Crystal  Functional  E_v(CuGaSe2) - E_v(LaAlO3) [eV]  E_c(CuGaSe2) - E_c(LaAlO3) [eV]
I-42d CuGaSe2(110) on R-3c LaAlO3(11-20), fit 2  r2SCAN+rVV10 with HSE06 band edges  3.24  -0.640